Computed values

A15 Ta3Au, vanadium at the Ta position, substituted fraction x = 1/24 | DFT-PBEsol | substitution energy: 0.04 eV
tetragonal PtPd9Ag2 (P4/mmm), Zn at the Ag position (Zn(Ag)), substituted fraction x = 1/4 | DFT-HSE06 | substitution energy: -1.64 eV
Yb5Ag3 (Fmmm), Y substituting for Yb (9-fold site), 1 in 20 | DFT-HSE06 (remark: doubtful: it includes the strain energy of another functional's geometry) | substitution energy: 0.06 eV
L12 Fe3Pt, Ti at the Pt position (Ti(Pt)), substituted fraction x = 1/8 | PET-OMat-S (machine-learned potential) | substitution energy: 0.27 eV
tetragonal AgGa2Se4 (P-42m), Cd at the Ag position (Cd(Ag)), substituted fraction x = 1/4 | SevenNet-l3i5 (machine-learned potential) | substitution energy: -1.41 eV
monoclinic Nb3S (C2), Zr at the Nb position (Zr(Nb)) (4-fold site), substituted fraction x = 1/24 | SOGGA (remark: doubtful: it includes the strain energy of another functional's geometry) | substitution energy: -0.39 eV
tetragonal Au2In (I4/mmm), Ni at the Au position (Ni(Au)), substituted fraction x = 1/18 | SevenNet-0 (machine-learned potential) | substitution energy: 0.37 eV
tetragonal In4BiTe2 (I4_1/amd), P at the Te position (P(Te)), substituted fraction x = 1/8 | DFT-r2SCAN | substitution energy: 0.72 eV